Simulation summary

| crystal | space group | case | theory | result |
|---|---|---|---|---|
| In2Al5As4Sb3 | R3m | on the lattice of Ga2Al5As4Sb3 | LC-ωPBE | calculated band-gap energy 4.45 eV |
| WAg5 | R32 | - | MACE-MPA-0 (machine-learned potential) | G_H 43.72 GPa; Young's modulus (Voigt–Reuss–Hill average) 116.3 GPa; c11 188.7 GPa; c12 87.97 GPa; c13 72.20 GPa; c33 185.7 GPa |
| CsKGa2S4 | I422 | - | r2SCAN | static k value 10.4 |
| Sc3GaO | Pmmm | - | PBEsol | bulk resistivity at room temperature 30.2 μΩ cm |